Crystal & Space group & Case & Method & Remark & Result \\
\hline
gas-phase reaction CrCp2 + NH3 → CrCp(NH2) + CpH & - & - & CCSD(T)//PBE0-D3(BJ) & not checked against measurements; a ground state's spin is unsure; the program warned about an electronic state & reaction enthalpy at 298 K 88.1 kJ/mol \\
h-BN-like bulk Al$_{0.75}$Sc$_{0.25}$N (layers kept flat) with 2.08% cation-site Mg and 2.08% anion-site O substitution & - & fully relaxed, single Al$_{35}$Sc$_{12}$MgN$_{47}$O SQS & DFT-PBEsol & not checked against measurements & lattice constant a 3.405 Å; lattice constant c 4.244 Å \\
low-density a-InGaZnO$_4$ model with ρ = 5.24 g·cm⁻³ & - & O atom (bonded to 1 In and 2 Ga at 1.82 to 2.24 Å), defect-free, melt-quenched sample 6 & HSE06 on r2SCAN geometries & such values missed their lab check; a learned potential made the glass & quadrupole coupling C_Q of ¹⁷O 5.26 MHz \\
organosilicate glass (SiCOH) with CH3/Si = 2/3 (Si$_{27}$C$_{18}$O$_{45}$H$_{54}$ model) & - & one CH4 molecule, static, min.-energy site, 1 cell, d(center–nearest atom) = 2.68 Å in pristine glass, min. contact d(H···H) = 2.36 Å & r2SCAN+rVV10 & the glass is a bond-switching model & harmonic wavenumber of the guest with the glass held still (highest mode) 3160 cm-1; harmonic wavenumber of the guest with the glass held still (2nd highest mode) 3150 cm-1; harmonic wavenumber of the guest with the glass held still (3rd highest mode) 3140 cm-1; harmonic wavenumber of the guest with the glass held still (4th highest mode) 3020 cm-1; harmonic wavenumber of the guest with the glass held still (5th highest mode) 1540 cm-1; harmonic wavenumber of the guest with the glass held still (6th highest mode) 1540 cm-1 \\
dipolar dissociation (DD) channel e⁻ + GeClBr$_2$ → Cl⁻ + [GeBr$_2$]⁺ + e⁻ (gas phase) & - & - & CCSD(T)//ωB97X-D3(BJ) & not checked against measurements & thermochemical threshold energy at 0 K 8.12 eV \\
β-Si$_3$N$_4$(0001) surface terminated with 6.0 OH nm⁻² and 6.0 NH nm⁻² & - & bis(ethylcyclopentadienyl)ruthenium adsorbed on a full inhibitor layer of (dimethylamino)trimethylsilane (bound by SiMe3(NMe2) + H* → SiC3H9* + C2H7N; 2.0 per nm²), less one molecule per cell,, surface cell area 1.50 nm², p = 10 Pa & transition-state theory on rev-vdW-DF2//r2SCAN+rVV10 & not checked against measurements; the slab has a lower form; with estimated vibrations & log10 of the equilibrium fractional coverage by the intact molecule, ignoring reactions (250 °C) -5.7 \\
F-substituted O site in an a-ZrO$_2$ stack with TiN(001) electrodes on both sides and 5.2 more O per square nanometre & - & interface 1, 1.9 Å from the electrode's outermost plane, site bonded to 1 Ti and 2 Zr, 8.6×10¹³ /cm² & DFT-HSE06 & one site in one model; only its sign was checked against measurements & shift of the electron barrier (positive if the effective work function rises) -0.15 eV \\
amorphous In-Ga-Zn oxide (In:Ga:Zn = 1:3:6) & - & O atom (bonded to 2 Ga and 1 Zn; 3.93 Å from the defect) at an O vacancy holding one H (charge +1; as H on metal; the missing O was bonded to 2 Ga and 1 Zn; nearest metals Ga at 1.8 Å, Zn at 2.3 Å, Ga at 2.3 Å, Zn at 3.1 Å and Ga at 3.1 Å) & LAK on r2SCAN geometries & such values missed their lab check; a learned potential made the glass & quadrupole coupling C_Q of ¹⁷O 5.30 MHz \\
ZrO$_2$:Ce (9.38 cat%) in the monoclinic P21/c phase & - & fully relaxed, single Zr$_{29}$Ce$_3$O$_{64}$ SQS & r2SCAN+rVV10 & - & shortest edge of the pseudocubic cell 5.172 Å; middle edge of the pseudocubic cell 5.262 Å; longest edge of the pseudocubic cell 5.324 Å \\
clean (110)-oriented RuAl surface & - & surface Al atom (bonded to 6 Ru and 4 Al, and to I of the adsorbate; 0.1 Å below the adsorbate-free surface's top heavy atom; one of 2 alike) beside intact adsorbed SiI4, 1.00 nm⁻² coverage & r2SCAN ΔSCF on r2SCAN+rVV10 geometries & its lab check passed, but had no case like this; its calibration, in a metal, may not carry over; at best metastable, as a reacted form is lower & core-level Al 2p3/2 binding energy (from the Fermi level, calibrated to one measured line) 71.93 eV \\
Br/Ir(111) with 15.7 Br atoms nm⁻² adsorbed on the originally clean surface & - & 0.76 nm² supercell & RPBE//r2SCAN+rVV10 & a rebuilt layer, which a real surface needn't reach; r2SCAN+rVV10 missed its lab check on level shifts & work function 6.25 eV; change in work function from the unmodified surface 0.89 eV \\
tetragonal (P42/nmc) phase of ZrO$_2$ doped with Sc on 6.25% of cation sites, with 1.56% of the O sites vacant for charge compensation & - & coherent with the (111) plane of the polar phase at -3% biaxial strain, in its own most stable orientation, one SQS supercell (Zr$_{30}$Sc$_2$O$_{63}$) & DFT-PBEsol & not checked against measurements; the tetragonal cell is distorted, and is tetragonal only on average & mean optical permittivity 5.33 \\
a free-standing (100) film of 8 cation layers cut from tetragonal (P42/nmc) HfO2 & - & indexed on a 3.6 × 3.6 × 5.2 Å cell, with 2 H2O taken up on each face per 37 Å² cell & one-shot HSE06 on r2SCAN+rVV10 orbitals and geometries & the same calculation in r2SCAN+rVV10 missed its lab check; rough, as the bare film leaves this phase & energy change from the bare film (per H2O taken up, negative if favorable) -1.196 eV \\
gas-phase EI fragmentation SiFClI + e⁻ → [SiFCl]⁺ + I + 2e⁻ & - & - & CCSD(T)//ωB97X-D3(BJ) & not checked against measurements & thermochemical threshold energy at 0 K 11.31 eV \\
tetragonal ordered PtCd$_{0.5}$Zn$_{0.5}$ & P4/mmm, tetragonal & - & DFT-PBEsol & not checked against measurements & Fermi surface area summed over both spins 26.9 Å⁻²; mean Fermi velocity 11.6 ×10⁵ m/s; density of states at the Fermi level 0.237 states/(eV atom) \\
acetic acid on clean Ru(0001) & - & intact molecule, surface coverage 0.99 nm^-2 & RPA@PBEsol//r2SCAN+rVV10 & this method missed its lab check & adsorption energy (negative if bound) -0.74 eV \\
Si(111) covered by 1 ML F (one per top Si atom) & - & etch step (*Si)3Si• + SF6(g) → (*Si)3SiF + SF5(g) (the dangling bond taking F from SF6), 1.15 nm² supercell & HSE06-D3(BJ)//r2SCAN+rVV10 with a CCSD(T) cluster correction & not checked against measurements & adsorption energy before reaction (negative if bound) -0.17 eV; reaction energy (from the separated reactants to the separated products) -1.14 eV; reaction energy (from the separated reactants to the adsorbed products, before desorption) -1.29 eV; desorption energy of the gaseous product 0.15 eV \\
oxygen vacancy near the a-Al$_2$O$_3$/a-InGa$_3$Zn$_2$O$_8$ interface & - & at a depth of 2.8 Å in amorphous InGa$_3$Zn$_2$O$_8$ from interface 2, with 3 Ga and 1 Zn nearest neighbors & TASK & one site in one model; shallow levels aren't counted; a lower structure may be missing & stable charge with the Fermi level at the VBM of amorphous InGa3Zn2O8 2 e; stable charge with the Fermi level at the CBM of amorphous InGa3Zn2O8 0.00 e \\
Al(111)/w-Al$_{0.67}$Sc$_{0.33}$N(0001)/Al(111) capacitor in short circuit & - & 8 cation planes thick, ordered alloy with zigzag chains of the rarer cation, fcc Al strained to fit the film, abrupt single-domain model, with 2/3 N added for each outermost cation at its top interface, polarized toward the top interface & PBEsol on r2SCAN+rVV10 geometries & not checked against measurements; an electrode reconstructed; an electrode reconstructed in the reference capacitor & shift of the top interface's electron barrier from the stoichiometric interface's -0.15 eV \\
tetragonal tungsten disilicide & I4/mmm, tetragonal & unsupported Ø 1.65 nm nanowire with [100] axial orientation, made, wire stoichiometry W$_{17}$Si$_{34}$, 51 atoms in the 1D unit cell, temperature 300 K, axial current flow & RPBE on rescaled r2SCAN geometries & not checked against measurements; functionals differ widely on its moments; the k-mesh may miscount a channel & ballistic conductance 9.49 G₀; ballistic conductance per cross-sectional area 0.338 ×10¹⁵ S/m²; ratio to the bulk's ballistic conductance per area 2.59; ratio to the bulk's conductivity (at the same constant relaxation time) 0.769; share of the ballistic conductance in the majority spin channel 46 % \\
wurtzite AlN with 4.17% Be and 4.17% Zr on the cation sublattice & - & fully relaxed, single Al$_{44}$Be$_2$Zr$_2$N$_{48}$ SQS & r2SCAN+rVV10 & - & effective coordination number of Al 4.0; mean bond length of Al 1.890 Å; effective coordination number of Be 3.9; mean bond length of Be 1.834 Å; effective coordination number of Zr 4.0; mean bond length of Zr 2.046 Å \\
In-terminated InAs(001)/HfO$_2$ heterostructure & - & Hf atom (bonded to 5 O at 2.00 to 2.11 Å and 1 H at 2.13 Å; 1.9 Å into the amorphous HfO2 from the interface) in a stack & DFT-HSE06 & one small model of the interface & intrinsic-atomic-orbital (IAO) charge of Hf (ground state) 1.51 e \\
Mo5Si3 & I4/mcm & Si vacancy, the 4a Si site & LAK + defect scattering theory & not checked against measurements; may not be converged with the cell's size & residual resistivity in the dilute limit (averaged over directions) 15.8 μΩ cm per at.% \\
aqueous ligand substitution [AuBr$_3$(H$_2$O)] + Br⁻ → [AuBr$_4$]⁻ + H$_2$O & - & - & DLPNO-CCSD(T)/CBS//B3LYP-D4 plus ωB97M-V/SMD solvation with no outer waters & the same calculation in ωB97M-V/SMD missed its lab check; the method's mean absolute error on like measurements is 9.5 log units & log10 of the binding constant at 25 °C 16.9 \\